DFT results

Q: What does transition-state theory on r2SCAN+rVV10 give for the reaction Si-O + H2O → Si-OH + H-O of one molecule with one Si-O bond in amorphous phase of Hf2Si2O5N2 (one typical site, d(Si–O) = 1.7 Å, attacked Si bound to 3 O + 1 N, leaving O to 2 Si + 1 Hf, ∠(attacked–leaving–neighbor) = 121°, 127°) (remark: not checked against measurements; a learned potential made the glass; other bonds change too; the search is unsure in glasses with a metal; includes the molecule's move from another atom, where it may react more easily; no tunnelling or back reaction)?
A: The common logarithm of the rate constant in s⁻¹ at T = 400 °C, given a molecule neighboring the bond is -1.5 and the common logarithm of the rate constant in s⁻¹ at T = 900 °C, given a molecule neighboring the bond is 4.7.

Task: estimate the ωB97M-V//ωB97X-D3(BJ) result for RuFCl2⁺ formation from gas-phase RuF2Cl2 (e⁻ + RuF2Cl2 → RuFCl2⁺ + F + 2e⁻) (remark: not checked against measurements; a ground state's spin is unsure).
Answer: minimum energy thermochemically required for the reaction at 0 K 13.10 eV

Q: What does PBEsol (partly with r2SCAN force constants) + T-matrix and Boltzmann transport give for an interstitial hydrogen atom (H_i) in zincblende gallium(III) phosphide (space group F-43m, no. 216) (q = -1, n_def = 1 × 10²⁰ cm⁻³, no scattering by free carriers) (remark: the same calculation in r2SCAN missed its lab check on dopants that give free carriers; the defect's scattering is probably a little low)?
A: The average rate of phonon scattering by defects at 0.5 THz is 0.027 ns⁻¹, the average rate of phonon scattering by defects at 1 THz is 0.91 ns⁻¹, the average rate of phonon scattering by defects at 1.5 THz is 140 ns⁻¹, the average rate of phonon scattering by defects at 2 THz is 44 ns⁻¹ and the average rate of phonon scattering by defects at 3 THz is 49 ns⁻¹.

Task: estimate the r2SCAN+rVV10 result for the etch step (*O)3SiF + PF5(g) → (*O)2SiF2 + *OPF4 (PF5 breaking the Si-O back bond) on low-cristobalite SiO2(101) carrying 4.9 single silanol (≡Si–OH) sites per nm² (in-plane cell area of 1.63 nm²).
Answer: energy of the highest occupied state of the initial slab, referenced to vacuum -8.21 eV, E_LUMO − E_vac of the slab before reaction -1.53 eV and transition-state shift in the cell's outward dipole moment, referenced to the surface before the step -0.18 e Å

Task: estimate the DFT-PBEsol result for perovskite-phase CaGeO3 (orthorhombic Pnma, fully relaxed, pseudocubic setting with a ≤ b ≤ c) (remark: the same calculation in r2SCAN+rVV10 missed its lab check).
Answer: soft phonon frequency for polarization along a 210 cm^-1, frequency of the soft mode polarized along b 252 cm^-1, soft phonon frequency for polarization along c 252 cm^-1, ratio of the soft-mode dielectric strength to the ionic permittivity along a 0.29, b-axis soft-mode contribution normalized to the b-axis ionic dielectric constant 0.11 and soft-mode fraction of the ionic dielectric constant along c 0.11

Q: What does DFT-PBEsol give for Ca-doped, O-deficient tetragonal Hf0.5Zr0.5O2 (P42/nmc) with Ca on 6.25% of cation sites and compensating vacancies on 3.12% of O sites (coherent with the (001) plane of the polar phase at +2% biaxial strain, in its own most stable orientation, one SQS supercell (Hf15Zr15Ca2O62)) (remark: the same calculation in r2SCAN+rVV10 missed its lab check; the tetragonal cell is distorted, and is tetragonal only on average)?
A: The average low-frequency dielectric constant at constant strain is 34.6, the clamped static out-of-plane κ for a fourfold axis lying in the film plane is 41.4, the minimum principal value of the static relative permittivity tensor at fixed strain is 26.3, the intermediate principal component of the static permittivity tensor (clamped) is 32.7 and the highest principal static relative permittivity at constant strain is 44.9.

Q: What does HSE06 on r2SCAN geometries give for 4H-SiC:As (P63mc, [As] = 1.3×10²¹ cm⁻³, 2.78% of C sites) (periodic neutral impurity centers of 3m symmetry, hexagonal site with a first shell of 4 Si, pristine r2SCAN lattice vectors, non-SOC calculation) (remark: not checked against measurements; another form is close in energy, and other methods may prefer it)?
A: The shift of the lowest split CBM level upon doping is -0.185 eV, the spectral weight of the lowest CBM-derived level is 88 %, the doping-induced shift of the second-lowest level of the split conduction band edge is -0.016 eV and the spectral weight of the second-lowest level of the split conduction band edge is 9 %.

Task: estimate the PBE0-D3(BJ)//ωB97X-D3(BJ) result for dissociative ionization of gaseous ZrS by electron impact to give Zr + S⁺ + 2 e⁻ (remark: not checked against measurements; a ground state's spin is unsure; an atom's spin-orbit lowering may be too small).
Answer: minimum energy thermochemically required for the reaction at 0 K 16.17 eV

Q: What does DFT (r2SCAN) give for an In atom (with a share of the trapped electrons; neighbours O at 2.13, 2.17 and 2.25 Å; nearest metal Zn at 2.64 Å; 1.4 Å from the defect) at an O vacancy (charge 0; the missing O was bonded to 2 In and 2 Zn; nearest metals In at 1.4 Å, Zn at 2.2 Å, Zn at 2.6 Å, Zn at 2.6 Å and In at 2.7 Å) in amorphous InGaZnO_x (In/Ga/Zn molar ratio 5/1/6) (remark: such values missed their lab check, which had only other elements; a learned potential made the glass; the sign means little, as η is near 1)?
A: The ¹¹⁵In nuclear quadrupole coupling constant (C_Q) is 249 MHz and the η (EFG) is 0.96.

Q: What does r2SCAN-D4//ωB97X-D3(BJ) give for the gas-phase dissociative ionization e⁻ + GeH3Et → GeH3 + C2H5⁺ + 2 e⁻ (remark: not checked against measurements)?
A: The minimum energy thermochemically required for the reaction at 0 K is 11.16 eV.

Task: estimate the r2SCAN+rVV10 result for initially bare (10-10)-oriented GaN after a surface uptake of 3.0 × 10¹⁴ HF/cm² (cell area 0.99 nm²).
Answer: ⟨q_Bader⟩, added F, CN_Ga = 1 -0.76 e and mean F-Ga bond length for added F bonded to 1 Ga 1.771 angstrom

Task: estimate the r2SCAN with semicore states result for an O atom (bonded to 2 Ga and 2 Zn at 1.86 to 2.08 Å) in amorphous InGaZnO_x (In/Ga/Zn molar ratio 3/1/2) (quenched, defect-free, sample ID 2) (remark: such values missed their lab check; a learned potential made the glass).
Answer: ¹⁷O C_Q -3.34 MHz

Task: estimate the r2SCAN+rVV10 result for the reaction B2H6(g) → BH3* + BH3(g) (dissociative adsorption) at the two atoms of one dimer (bare Si and bare Si) on hydrogen-covered Si(001)-(2×1) surface, apart from the reaction site, with one carbon atom in the nearest equivalent top-layer site that has no bond to the reaction site (surface supercell of 2.36 nm²) (remark: not checked against measurements).
Answer: pre-reaction adsorption energy, negative when bound -0.26 eV and overall reaction energy, from separated reactants to separated products -0.17 eV

Q: What does r2SCAN+rVV10 give for an O atom (in CO; bonded to C, and to 3 Ta of the surface) of the adsorbed product of the step Ru(dmbd)(CO)3 → Ru(dmbd)(CO)2* + CO* (dmbd = 2,3-dimethylbutadiene) on clean Ta(110) (0.81 nm⁻² coverage) (remark: the product may have lower forms)?
A: The internuclear distance of the oxygen-carbon bond is 1.36 angstrom, the d_min(O_ads–Ta_surf) is 2.26 angstrom, the longest O–Ta bond length to the surface is 2.32 angstrom and the height z (z = 0 at the top heavy atom of the adsorbate-free surface) is 1.5 angstrom.

Task: estimate the r2SCAN+rVV10 result for a surface Ru atom (bonded to 9 Ru, and to Cl and Si of the adsorbate; level with the adsorbate-free surface's top heavy atom) beside reacted SiCl4 (split into Cl3Si (on Ru) and Cl (on Ru)) on bare Ru(0001) (coverage 0.99 per nm²) (remark: other products may be lower).
Answer: Ru-Ru bond length (min) 2.59 angstrom, maximum bond distance r_max(Ru–Ru) 2.77 angstrom, length of the Ru-Cl bond to the adsorbed species 2.52 angstrom and length of the Ru-Si bond to the adsorbed species 2.94 angstrom

Q: What does r2SCAN+rVV10 give for trimethylindium adsorbed on a full inhibitor layer of butanethiol (bound by BuSH → C4H9S* + ½ H2; 5.9 per nm²) on clean Mo(110) (supercell area of 1.54 nm²)?
A: The d(In_mol···H_inh), shortest is 2.61 angstrom, the z(In, precursor) − z(top heavy atom, undisturbed layer) is 2.7 angstrom and the net QTAIM (Bader) charge of the adsorbed species is 0.00 e.